trisilylamine adsorbed on bare cubic TaN(100), distorted, intact molecule, surface coverage 0.65 nm^-2 | r2SCAN+rVV10 (remark: the thin slab distorts; the surface is metastable, as it has a lower form; at best metastable, as a reacted form is lower in r2SCAN+rVV10; a bond of the surface opens) | d_min(N_ads-Ta_surf) 2.31 angstrom | d_min(H_ads-Ta_surf) 1.91 angstrom | d_min(Si_ads-N_surf) 1.76 angstrom | largest change in Si–H bond distance upon adsorption 0.244 angstrom | largest change in Si–N bond distance upon adsorption 0.170 angstrom